Simulation summary

Formula	Space group	System	Theory	Remark	Formation energy relative to that of off-center N on Si's site [eV]	Formation energy relative to the most stable N site in the extreme Ni-rich limit, where a native defect has zero formation energy [eV]	Formation energy relative to the most stable N site in the extreme Si-rich limit, where a native defect has zero formation energy [eV]	ΔEf relative to the most stable N site (midpoint chemical potentials) [eV]
nickel disilicide (NiSi2)	Fm-3m	Si vacancy next to N in an interstitial position (V_Si–N_i), in a hole beside the vacant site	RPBE	not checked against measurements; the real crystal may never be dilute in its defects	-0.25	0.19	1.82	0.83